amorphous SiO$_2$ on ($\bar{2}$01) β-Ga$_2$O$_3$, interstitial H (charge -1; 1.1 Å into the β-Ga2O3 from the interface; nearest its centre are H at 0.0 Å, Ga at 1.6 Å and Ga at 2.1 Å) in a stack by PBEsol on HSE06 geometries (remark: atoms' shifts narrowly missed their lab check; one small model of the interface; includes a wider rearrangement of the stack; a lower structure may be missing) → initial-state shift in the 2p binding energy of one gallium atom caused by the defect centered 1.6 Å away -0.72 eV, initial-state shift in the 2p binding energy of one gallium atom caused by the defect centered 2.1 Å away -0.10 eV, initial-state shift in the 2p binding energy of one gallium atom caused by the defect centered 2.6 Å away -0.50 eV, initial-state shift in the 1s binding energy of one oxygen atom caused by the defect centered 2.6 Å away -1.07 eV, defect-induced chemical shift of the oxygen 1s binding energy (initial state, one atom, lower-valued of 2 environments at 2.7 Å from the defect centre) -0.90 eV, initial-state O 1s BE shift due to the defect for the atom with the higher of 2 distinct values 2.7 Å from its center -0.40 eV
SiO2 on GaN(1-100), N vacancy (charge +3; 0.6 Å into the GaN from the interface; nearest its centre are O at 0.3 Å, Ga at 2.0 Å and Ga at 2.0 Å) in a stack by PBEsol on HSE06 geometries (remark: atoms' shifts narrowly missed their lab check; one small model of the interface; includes a wider rearrangement of the stack; atoms move off their sites) → initial-state shift in the 2p binding energy of one gallium atom caused by the defect centered 3.1 Å away 1.44 eV, initial-state contribution to the defect-induced N 1s binding-energy shift ΔE$_B$, averaged over 2 atoms 3.1 Å from the defect center (algebraically lower of 2 distinct shifts at that distance) 1.14 eV, initial-state N 1s BE shift due to the defect for the atom with the higher of 2 distinct values 3.1 Å from its center 1.35 eV, initial-state shift in the 1s binding energy of one nitrogen atom caused by the defect centered 3.2 Å away 0.93 eV, initial-state shift in the 1s binding energy of one oxygen atom caused by the defect centered 3.2 Å away 2.61 eV, initial-state ΔBE(N 1s) due to the defect (single atom, 3rd highest ΔBE of 3 site types 3.3 Å from defect center) 0.87 eV